silver hafnium tungsten oxide (Ag$_{2}$HfWO$_{6}$) in R$\bar{3}$ was studied in DFT (PBEsol), where its calculated smallest direct gap equals 1.570 eV.
Within PET-MAD-S 1.6 (machine-learned potential), Au$_{3}$PSe$_{4}$ in Pmn2$_{1}$ is found to have an enthalpy of formation of -0.01 eV per atom.